Calculated properties

- initially unpassivated, dimerized diamond (100) in the symmetric (2×1) structure, after adsorbing 15.8 hydrogen atoms per nm², removal of one surface atom as CH2(g), 1.01 nm² cell: HSE06//r²SCAN+rVV10 (remark: not checked against measurements; an upper bound; r2SCAN+rVV10's magnetism here may be an artefact) lowest-energy removal cost among the sites examined, any ligands taken off the surface 10.32 eV
- originally unterminated anatase TiO₂(101) in which 7.8 oxygen atoms per nm² have each been exchanged for 2 chlorine, removal of one surface atom as TiCl4(g), 1.16 nm² cell: RPBE//r²SCAN+rVV10 (remark: not checked against measurements; a rebuilt layer, which a real surface needn't reach; an upper bound) lowest-energy removal cost among the sites examined, any ligands taken off the surface 0.08 eV
- NiAl(110) surface carrying 26.0 adsorbed oxygen atoms per nm², with no adsorbates beforehand, removal of one surface atom as AlO(g), 0.92 nm² cell: RPBE//r²SCAN+rVV10 (remark: not checked against measurements; a rebuilt layer, which a real surface needn't reach; an upper bound) lowest-energy removal cost among the sites examined, any ligands taken off the surface 8.13 eV
- initially clean Pd(110) after adsorption of 1.2 Cl atoms per nm², removal of one surface atom as Pd(g), 0.86 nm² cell: r²SCAN+rVV10 (remark: not checked against measurements; an upper bound; its electronic state is in doubt; r2SCAN+rVV10's magnetism here may be an artefact) lowest-energy removal cost among the sites examined, any ligands taken off the surface 4.72 eV
- (010) face of orthorhombic NiSi (Pnma, b shortest), initially bare, with hydrogen adsorbed at an areal density of 21.3 atoms nm⁻², removal of one surface atom as Ni(g), 1.13 nm² cell: RPBE//r²SCAN+rVV10 (remark: not checked against measurements; a rebuilt layer, which a real surface needn't reach; an upper bound; the starting surface has a lower form) lowest-energy removal cost among the sites examined, any ligands taken off the surface 5.08 eV
- initially bare bixbyite In2O3(111), after replacing 6.8 O per nm² by 2 Cl each, removal of one surface atom as InCl3(g), 1.78 nm² cell: r²SCAN+rVV10 (remark: not checked against measurements; a rebuilt layer, which a real surface needn't reach; an upper bound) lowest-energy removal cost among the sites examined, any ligands taken off the surface 1.34 eV
- initially clean Ru(0001) after adsorption of 1.3 H atoms per nm², removal of one surface atom as Ru(g), 0.76 nm² cell: rev-vdW-DF2//r²SCAN+rVV10 (remark: not checked against measurements; an upper bound) lowest-energy removal cost among the sites examined, any ligands taken off the surface 8.75 eV
- Cl-substituted, OH-terminated amorphous InGaZnO₄ (rearranged, 5.2 OH nm⁻² replaced), removal of one surface atom as InCl3(g), 1.16 nm² cell: r²SCAN+rVV10 (remark: not checked against measurements; a rebuilt layer, which a real surface needn't reach; an upper bound; one patch of a glass that a learned potential made) lowest-energy removal cost among the sites examined, any ligands taken off the surface 6.12 eV
- initially bare MgO(100) with 0.7 O per nm² removed and 2 F put in place of each, removal of one surface atom as MgF2(g), 1.41 nm² cell: HSE06//r²SCAN+rVV10 (remark: not checked against measurements; an upper bound) lowest-energy removal cost among the sites examined, any ligands taken off the surface 6.15 eV
- initially clean Cu(111) after adsorption of 4.6 I atoms per nm², removal of one surface atom as CuI(g), 0.66 nm² cell: RPBE//r²SCAN+rVV10 (remark: not checked against measurements; an upper bound) lowest-energy removal cost among the sites examined, any ligands taken off the surface 2.84 eV
- Al₂O₃ (amorphous, initially bare) after HF adsorption to a surface coverage of 2.7 per square nanometer, removal of one surface atom as AlF3(g), 1.11 nm² cell: HSE06//r²SCAN+rVV10 (remark: not checked against measurements; a rebuilt layer, which a real surface needn't reach; an upper bound; one patch of a glass that a learned potential made) lowest-energy removal cost among the sites examined, any ligands taken off the surface 5.09 eV
- amorphous HfO2 with 6.7 OH per nm², after adsorbing 0.8 HF per nm², removal of one surface atom as H2O(g), 1.20 nm² cell: HSE06//r²SCAN+rVV10 (remark: not checked against measurements; a rebuilt layer, which a real surface needn't reach; an upper bound; one patch of a glass that a learned potential made) lowest-energy removal cost among the sites examined, any ligands taken off the surface 0.65 eV